4H-silicon carbide, +3.6% [11-20]/[1-100] shear strain by GFN1-xTB (tight binding) => calculated band gap 2.25 eV; vs observed: unstrained SiC (4H, P63mc): band gap 3.26 eV (300 K)